r2SCAN meta-GGA run on Ga0.938Fe0.062P [F-43m, #216], random solid solution finished: average first-neighbour Ga–P interatomic distance = 2.36 Å, average first-neighbour Fe–P interatomic distance = 2.33 Å
r2SCAN+U run on (001) Co3BaO6 surface [C2/m, #12], terminated by a half layer of Ba over 3 O, from the bulk band edges finished: CBM depth below vacuum = 0.53 eV